DFT results

At the r²SCAN+D4 level, the (11-20) face of ordered AlP0.5As0.5 (space group R3m, rhombohedral) (slab thickness = 5.9 Å) shows an E_vac − E_CBM of 5.12 eV.

According to DFT-LDA, a two-dimensional crystal of HfTe2 (hafnium(IV) telluride) (space group P-3m1, trigonal) (1 monolayer) has a work function of 4.98 eV.

According to optB88-vdW, a two-dimensional crystal of ordered InSe0.5S0.5 (space group R3m, rhombohedral) (1 monolayer) (remark: doubtful) has a valence band maximum below the vacuum level of 6.27 eV.

At the DFT (PBEsol) level, a S-on-As substitution (S_As) in AlInAsSb (space group R3m, rhombohedral) (1/7 substitution) (remark: doubtful) shows a D(E) averaged from about 0.4 eV below to about 0.4 eV above E_F of 0.140 states/eV per atom.